interstitially incorporated Au in amorphous Hf41Si11N48, relaxation started from the biggest holes in the network, averaged over sites by PBEsol on r2SCAN geometries (remark: not checked against measurements; a learned potential made the glass) -> solution energy (against bulk Au) -0.09 eV
an extra Fe atom in organosilicate glass (SiCOH) with CH2 as a quarter of its bridges, charge +2, Fermi level at mid-gap, mean over cells' lowest sites by r2SCAN (remark: not checked against measurements; the glass is a bond-switching model) -> solution energy (against bulk Fe) 4.78 eV, solution energy (against a free Fe atom) 0.15 eV
tetragonal Ta4N5 (I4/m, No. 87), Sc dopant on a Ta site, chemical-potential range limited by precipitation of the pure elements or by vacancies forming spontaneously, without other compounds as competing phases by RPBE on r2SCAN geometries (remark: not checked against measurements) -> solution energy (Ta-rich, Sc from bulk Sc) -1.73 eV, solution energy (N-rich, Sc from bulk Sc) -3.50 eV
cubic IrAl (Pm-3m, No. 221), interstitial Br, most stable position, Br coordination: 2 Al + 4 Ir, Br source: Br2(g) by r2SCAN (remark: not checked against measurements; the real crystal is probably full of vacancies, unlike this ideal one; the small cell strains the interstitial, raising its energy) -> solution energy (without zero-point energy) 11.12 eV, solution energy (with zero-point energy) 11.16 eV
trigonal Nb2N (P-31m, No. 162), Zr dopant on a Nb site, chemical-potential range limited by precipitation of the pure elements or by vacancies forming spontaneously, without other compounds as competing phases by PBEsol on r2SCAN geometries (remark: not checked against measurements) -> solution energy (Nb-rich, Zr from bulk Zr) -0.53 eV, solution energy (N-rich, Zr from bulk Zr) -2.13 eV
hexagonal WC (P-6m2, No. 187), one B atom captured by the W monovacancy, B coordinated by 2 C, vacancy formation energy included, referenced to α-rhombohedral B and elemental W by r2SCAN (remark: not checked against measurements) -> solution energy (without zero-point energy) 5.40 eV
cubic ZrC (Fm-3m, No. 225), Pt dopant on a C site, chemical-potential range limited by precipitation of the pure elements or by vacancies forming spontaneously, without other compounds as competing phases by PBEsol on r2SCAN geometries (remark: not checked against measurements) -> solution energy (Zr-rich, Pt from bulk Pt) 2.51 eV, solution energy (C-rich, Pt from bulk Pt) 3.48 eV
tetragonal TiAl3 (I4/mmm, No. 139), one S atom captured by the Al monovacancy, lowest-energy Al site, S coordinated by 4 Ti and 8 Al, vacancy formation energy included, S referenced to S2 gas and Al to the pure element by r2SCAN (remark: not checked against measurements) -> solution energy (without zero-point energy) -0.65 eV, solution energy (with zero-point energy) -0.63 eV
interstitially incorporated P in amorphous MoN, relaxation started from the biggest holes in the network, averaged over sites by RPBE on r2SCAN geometries (remark: not checked against measurements; a learned potential made the glass) -> solution energy (against bulk P) 0.52 eV
hexagonal Ti2AlC (P6_3/mmc, No. 194), one Cl atom captured by the C monovacancy, Cl coordinated by 6 Ti, vacancy formation energy included, Cl referenced to Cl2 gas and removed C to elemental C by RPBE on rescaled r2SCAN geometries (remark: not checked against measurements) -> solution energy (without zero-point energy) 2.05 eV, solution energy (with zero-point energy from r2SCAN) 2.11 eV
hexagonal NbN (P-6m2, No. 187), interstitial O, most stable position, O coordination: 3 Nb + 6 N, O source: O2(g) by r2SCAN+rVV10 on rescaled r2SCAN geometries (remark: not checked against measurements) -> solution energy (without zero-point energy) 0.08 eV, solution energy (with zero-point energy from r2SCAN) 0.15 eV
interstitially incorporated Mn in amorphous Si2N2O, q = 0, average of the lowest-energy sites of the cells by DD-PBE0 on r2SCAN geometries (remark: not checked against measurements; a learned potential made the glass; the guest binds to a flaw of the glass in some cells; the glass settled further in some cells; this method may prefer other sites) -> solution energy (against a free Mn atom) -1.99 eV